compound & symmetry & system & method & remark & result & lab value \\
\hline
(010) IrPd3 surface & P2_1/m & slab thickness = 5.8 Å & DFT (PBEsol) & - & average distance from each atom to its closest neighbor 2.632 Å; geometric slab thickness excluding atomic radii 3.926 Å; minimum nearest-neighbour distance 2.551 Å & - \\
WMoS3Se & P3m1 & Fe at the Mo position, 1 out of 4 & PBE+D3(BJ) & - & a-axis length 3.184 Å; unit-cell edge length c 12.19 Å; average bond length at the dopant site (6 nearest neighbors) 2.334 Å; change in cell volume per atom -0.488 % & - \\
CaF2 (calcium fluoride) & Pnma & (010) slab, slab thickness = 7.3 Å & vdW-DF-C09 & - & surface energy per unit area 0.9 J/m² & CaF2 (Fm-3m): surface energy = 0.45 J/m² (experimental) \\
ZrNi4Sn & F-43m & Ga at the Sn position, 1 out of 4 & DFT (r2SCAN) & - & electronic density of states near the Fermi level (within about 0.4 eV) 0.826 states/eV per atom & - \\
Hf5ZrC6 & C2/m & neutral vacancy on the C sublattice (next to 4 Hf and 2 Zr), pure-element reservoirs, 24-atom supercell & LAK & doubtful: it includes the strain energy of another functional's geometry & formation energy E_f 1.6 eV & - \\
(110) chalcopyrite In0.5Ga0.5P surface & - & slab thickness = 6.0 Å & DFT (PBE) & doubtful: it includes the strain energy of another functional's geometry & surface energy per unit area 0.7 J/m² & - \\
Pt3Ni5Si4 & P3m1 & Bi at the Si position (next to 8 Ni and 3 Pt), Bi doping level: 8.33% & DFT (PBEsol) & - & electronic density of states near the Fermi level (within about 0.4 eV) 0.407 states/eV per atom & - \\
SnCuO2 & P4mm & sheet, 3 layers thick & rVV10 & doubtful & cleavage energy 0.5 J/m² & - \\
cubic gadolinium(III) oxide & - & neutral O self-interstitial, 40-atom supercell, Gd-rich conditions & PET-OMat-S+D3(BJ) (machine-learned potential) & - & formation energy E_f 5.8 eV & - \\
NbBr4 (niobium tetrabromide) & C2/m & Te at the Br position (site 3 of 3), Te doping level: 12.5% & r²SCAN+D3(BJ) & - & net spin magnetization integrated over the cell 1 Bohr magnetons; largest local spin magnetic moment μ_spin 0.417 Bohr magnetons & - \\
AlIn2Ga9N12 & Cm & - & rev-vdW-DF2 & - & calculated band gap 1.5 eV & - \\
ZnTiO3 (zinc metatitanate) & C2/m & - & DFT (PBE) & - & crystal density 4.584 g/cm³; average distance from each atom to its closest neighbor 1.941 Å; a-axis length 12.17 Å; b-axis lattice constant 3.046 Å; unit-cell edge length c 6.555 Å; lattice parameter β (conventional cell) 105.9 deg & ZnTiO3 (R-3): density = 5.16 g/cm³ \\
SnGe2SeTe2 & P3m1 & (11-20) surface, 4.2 Å film & DFT (PBEsol) & - & calculated band gap 0.5 eV & - \\
GaAl2B3N6 & Cm & - & HSE06@PBE & - & calculated maximum bandgap in the neighbourhood of the Fermi energy 5.607 eV; calculated HOMO-LUMO energy gap ΔE_HL 5.607 eV & - \\
Al3InN4 & P-43m & - & DFT (PBEsol) & - & bulk modulus 184 GPa & - \\
Zn4ZrSb2As2 & P4/mmm & Hf substituting for Zr, 1 in 4 & DFT (PBEsol) & - & electronic density of states near the Fermi level (within about 0.4 eV) 0.293 states/eV per atom & - \\